First-principles data

formula; symmetry; case; method; static relative permittivity
Ba2MgUO6; Fm-3m; +2% biaxial strain in the (111) plane; r2SCAN meta-GGA; 21.2